Computed values

When Li8Be4SnGe3 in P-43m is calculated with HSE06, the calculated density is 3.475 g/cm^3, the average nearest-neighbor distance ⟨d_NN⟩ is 2.516 Å, the cell parameter a is 5.892 Å, the average distance between Sn and its 8 nearest neighbours is 2.616 Å and the average distance between Ge and its 8 nearest neighbours is 2.531 Å.

When ordered Rb0.5Na2.5As in #156 is calculated with AM05, the cell volume per atom is 29 Å³ per atom.

We ran PBEsol on Pd4Se in Fdd2 and found that its cell volume per atom is 15 Å³ per atom.

When a neutral germanium vacancy defect (site 3 of 3) in Ge5Si2C in #35 (32-atom cell, from the pure elements) is calculated with optPBE-vdW (remark: doubtful: it includes the strain energy of another functional's geometry), the defect formation enthalpy ΔH_f is 1.0 eV.

When a cerium substitutional on plutonium in Na3PuO4 in #69 (1 in 4) is calculated with HSE06 (remark: doubtful), the theoretical largest gap near E_F is 1.134 eV.

We ran r2SCAN on an arsenic substitutional on tin (site 2 of 8) in ordered Sn0.5Ge0.1875Si0.3125 in #6 (1 in 16) and found that its cell parameter a is 8.589 Å, its unit-cell parameter b is 4.252 Å, its lattice constant c is 12.70 Å, its average of the 4 shortest interatomic distances from the doping site is 2.645 Å and its volume change per atom is -0.886 %.

When the (110) surface plane of Hf2ZrC3 in #139 (6.9 Å film) is calculated with vdW-DF3-opt2, the theoretical bandgap is 0.0 eV.

We ran r²SCAN0 on BaP10 in #36 and found that its theoretical largest gap near E_F is 2.766 eV and its theoretical E_LUMO − E_HOMO is 2.766 eV.